DFT results

compound  case  functional  result
gaseous COI2  name: diiodooxocarbon  ωB97M-V//ωB97X-D3(BJ)  proportion of I 5p character in the vertically ionised molecular orbital 99 %; root-mean-square orbital radius r_rms of the electron removed by vertical ionization 2.3 Å
gaseous HfOI2  name: diiodooxohafnium  ωB97M-V//ωB97X-D3(BJ)  proportion of I 5p character in the vertically ionised molecular orbital 90 %; proportion of O 2p character in the vertically ionised molecular orbital 9 %; root-mean-square orbital radius r_rms of the electron removed by vertical ionization 2.3 Å
gaseous BBr2I  name: dibromoiodoborane  ωB97M-V//ωB97X-D3(BJ)  proportion of I 5p character in the vertically ionised molecular orbital 83 %; proportion of Br 4p character in the vertically ionised molecular orbital 16 %; root-mean-square orbital radius r_rms of the electron removed by vertical ionization 1.9 Å
gaseous SiHI  name: iodosilylene  ωB97M-V//ωB97X-D3(BJ)  proportion of I 5p character in the vertically ionised molecular orbital 45 %; proportion of Si 3p character in the vertically ionised molecular orbital 27 %; proportion of Si 3s character in the vertically ionised molecular orbital 16 %; proportion of H 1s character in the vertically ionised molecular orbital 10 %; root-mean-square orbital radius r_rms of the electron removed by vertical ionization 2.0 Å